Simulation summary

- HfMoNiSi2 (I-4m2): HSE12 volume per atom 14.9 Å³/atom